First-principles data

With HSE06, we obtain for Y4PtSe2S (P2/m) a density of states within about 0.4 eV of the Fermi level of 0.455 states/eV per atom.

With AM05, we obtain for an Y_Mg^0 center in rhombohedral Mg2YPd4Zn (R-3m) (simulation box of 32 atoms) a density of states within about 0.4 eV of the Fermi level of 0.427 states/eV per atom.

With MS0, we obtain for orthorhombic ScHf3Pt2 (Pmc2_1) a density of states within about 0.4 eV of the Fermi level of 0.584 states/eV per atom.

Calculations on a Cr_Pd center in trigonal PdSnF6 (P-31c) (1 out of 6) with HSE06 yield a density of states within about 0.4 eV of the Fermi level of 0.131 states/eV per atom, a spin polarisation near the Fermi level of -100 % and a largest spin moment on one atom of 2.630 μB.

With r2SCAN, we obtain for a C_i^0 center in monoclinic NbW2Mo8 (C2/m) (simulation box of 33 atoms) a density of states within about 0.4 eV of the Fermi level of 0.549 states/eV per atom.

With OFR2, we obtain for trigonal TiRhP (P31m) a density of states within about 0.4 eV of the Fermi level of 0.647 states/eV per atom.

Calculations on a V_Ba^0 center in tetragonal Ba2Ag4SbAs3 (P-4m2) (simulation box of 30 atoms) with r²SCAN+D3(BJ)-ATM (remark: doubtful: the average over energy may be far from the value at the Fermi level itself, and can even change the other way) yield a density of states within about 0.4 eV of the Fermi level of 0.387 states/eV per atom.

Calculations on a neutral Ta vacancy (next to 5 As, 3 P and 3 Ta) in Ta3MoAs4P4 (Cm) (36-atom cell) with PBEsol yield a density of states within about 0.4 eV of the Fermi level of 0.337 states/eV per atom.

With HISS, we obtain for a Pt_Cu center in tetragonal LaCu2Zn2 (I4/mmm) (1 out of 10) a density of states within about 0.4 eV of the Fermi level of 0.485 states/eV per atom.

Calculations on a Ru_Rh^0 center in tetragonal YRuRh2C (P4/mmm) (simulation box of 30 atoms) with r²SCAN+D3(BJ)-ATM yield a density of states within about 0.4 eV of the Fermi level of 0.503 states/eV per atom.

With TM, we obtain for a Mg_Ca center in tetragonal CaRu2P2 (I4/mmm) (1 out of 5) a density of states within about 0.4 eV of the Fermi level of 0.319 states/eV per atom.

Calculations on hexagonal Hf5Si3 (P6_3/mcm) with r2SCAN yield a density of states within about 0.4 eV of the Fermi level of 0.453 states/eV per atom.

Calculations on a neutral Ti vacancy (next to 1 C and 5 N) in Ti5VC3N3 (Pm) (24-atom cell) with HSEsol yield a density of states within about 0.4 eV of the Fermi level of 0.199 states/eV per atom.

With r2SCAN, we obtain for YAgIn5 (P4/mmm) a density of states within about 0.4 eV of the Fermi level of 0.390 states/eV per atom.

Calculations on a C_i^0 center in hexagonal Th7Te12 (P-6) (simulation box of 38 atoms) with r2SCAN yield a density of states within about 0.4 eV of the Fermi level of 0.229 states/eV per atom.

With LDA, we obtain for Cu substituting for Pt in BaPt4Ge12 (Im-3) (1 in 8) a density of states within about 0.4 eV of the Fermi level of 0.473 states/eV per atom.